compound  case  theory  remark  result
Si–C bond cleavage by aqueous F⁻ in the low-k organosilicate cluster model SiF<sub>3</sub>-CH<sub>3</sub>  no further explicit waters, etchant at 1 mol/L, associative path  LC-ωPBE-D3(BJ)/SMD//B3LYP-D4  this method missed its lab check; rough, as its top isn't a saddle; B3LYP-D4 and ωB97M-V disagree, so the saddle may be misplaced; with so few waters the separated reactants lie too high, so the etchant seems too reactive  Δ‡G at 25 °C (greatest increase from the reactants or any preceding local minimum) 264.7 kJ mol⁻¹; log10(k<sub>Eyring</sub>/s⁻¹) per bond at 25 °C with 1 mol/L etchant -33.6
Si-I  C–vacancy pair moving on the Si sublattice, path: the lowest for long-range travel, charge -1  DD-r²SCAN  a rival form or path lies close; the same calculation in r2SCAN missed its lab check  lowest principal value of the migration dipole tensor, P<sub>saddle</sub> − ⟨P<sub>ground</sub>⟩ with the ground state averaged over its orientations (positive when it dilates the lattice) -27.6 eV; second-largest eigenvalue of the migration dipole tensor P<sub>sad</sub> − ⟨P<sub>gs</sub>⟩, ground state averaged over its orientations, positive sign for dilation -0.4 eV; highest principal value of the activation elastic dipole tensor (saddle point minus orientation-averaged ground state, positive for expansion) 13.8 eV
α-GeTe  Zn<sub>i</sub> center  DD-RSH-CAM  a lower state may be missing; a further charge may be stable; this method missed its lab check  most positive stable charge state 2 e; lowest stable net charge 0.00 e
otherwise H-terminated Si(001)-(2×1) with rebonded SB steps  reaction AsH3(g) → AsH2* + H* (dissociative adsorption) at two neighbouring rebonded atoms at a step's foot (bare Ge and bare Ge), in-plane supercell area 4.73 nm²  HSE06-D3(BJ)//r²SCAN+rVV10  not checked against measurements  E<sub>ads</sub> of the unreacted molecule (negative = bound) -0.93 eV; reaction energy relative to the separated reactants -2.33 eV
melt-quenched amorphous InGaZnO<sub>4</sub> (quench rate 270 K/ps)  hydroxyl's H at an O vacancy holding two H (charge +2)  LAK on r²SCAN geometries  such values missed their lab check, which had only other elements; a learned potential made the glass; some sites include a lasting rearrangement of the glass  site-averaged ²H NMR quadrupolar coupling magnitude C_Q (8 sites) 0.251 MHz; min. absolute ²H QCC (C_Q, 8 sites) 0.219 MHz; max. absolute ²H QCC (C_Q, 8 sites) 0.267 MHz; 1σ spread in the magnitude of C_Q(²H) across 8 sites 0.020 MHz
cleavage of the NbOCl–O bond in gas-phase NbO<sub>2</sub>Cl  -  CCSD(T)//ωB97X-D3(BJ)  not checked against measurements; some of this molecule's thresholds have a large triples correction  bond strength (BDE, 0 K) 6.88 eV
intermediate in the aqueous cleavage of the Al-N bond of Al(OH)2(H2O)-NHAl(OH)2(H2O) (a cluster model of AlN) by acetic acid  3 further explicit waters, etchant at 1 mol/L, a path on which the metal first binds the new group; at this point: with the bond whole and a new group other than water on the metal  B3LYP-D4/C-PCM  -  d(Al–N) for the bond to the leaving group 1.927 Å
wurtzite Al<sub>0.75</sub>Sc<sub>0.25</sub>N alloyed with Y at 8.33% of the cation sites  (0001) film, ε<sub>xx</sub> = ε<sub>yy</sub> = +2%, single SQS cell (Al<sub>32</sub>Sc<sub>12</sub>Y<sub>4</sub>N<sub>48</sub>)  r²SCAN+rVV10  -  effective number of nearest neighbors of N 3.7; mean bond distance of N to its bonded neighbours 1.967 Å
orthorhombic-phase Hf<sub>0.5</sub>Zr<sub>0.5</sub>O<sub>2</sub> with TiN(111) top and bottom electrodes and 5.6 O atoms added per nm²  O atom (bonded to 3 Ti at 2.03 to 2.64 Å and 2 Hf at 2.14 to 2.27 Å; 2.3 Å from the defect's centre; 1.5 Å into the orthorhombic Hf0.5Zr0.5O2 from the electrode's outer plane that the polarization points towards) at F on O's site (2.0 Å into the orthorhombic Hf0.5Zr0.5O2 from the electrode's outer plane that the polarization points towards) in a stack  PBEsol ΔSCF on r²SCAN geometries  atoms' shifts narrowly missed their lab check; one small model of the interface; the oxide has a head-to-head domain wall  ΔBE (O 1s, same atom, with defect minus without) -0.29 eV; initial-state contribution to the O 1s core-level shift relative to the same atom without the defect -0.38 eV; screening part of the defect-induced O 1s core-level shift (same atom, with vs. without the defect) 0.09 eV
gaseous HfF4(OMe2)  -  PBE0-D3(BJ)  -  shortest Hf-F bond length (center to ligand) 1.899 Å; largest Hf-F separation between central Hf and a ligand F 1.910 Å; Hf-O internuclear separation (center-ligand) 2.342 Å; partial charge on the central Hf from IAO population analysis 1.92 e; q(Hf) of the central atom from Bader analysis 2.83 e
amorphous In-Ga-Zn oxide (In:Ga:Zn = 1:3:2)  O atom (bonded to 2 Ga and 1 Zn; 3.31 Å from the defect) at interstitial H (charge -1; as H on metal; nearest metals Ga at 1.6 Å, Ga at 2.5 Å, Zn at 2.8 Å, Zn at 2.9 Å and Zn at 3.4 Å)  r2SCAN meta-GGA  such values missed their lab check; a learned potential made the glass; usually not the lowest form at this charge; includes a lasting rearrangement of the glass  ¹⁷O C_Q 4.67 MHz; quadrupole asymmetry parameter η 0.83
amorphous 5:1:3 indium-gallium-zinc oxide  Zn atom (neighbours O at 2.06, 2.07, 2.10 and 2.22 Å; H at 1.72 Å; nearest metal Zn at 3.02 Å; 1.72 Å from the defect) at interstitial H (charge -1; as H on metal; nearest metals Zn at 1.7 Å, In at 2.0 Å, In at 3.0 Å, Zn at 3.1 Å and In at 3.5 Å)  r2SCAN meta-GGA  not checked against measurements; a learned potential made the glass; usually not the lowest form at this charge; without the cell's charged background, about 0.2 eV higher per unit of positive charge; with the core hole its sign may differ  initial-state chemical shift of the Zn 1s binding energy from its mean in the defect-free film -0.14 eV; change in the atom's initial-state Zn 1s binding energy on introducing the defect -0.17 eV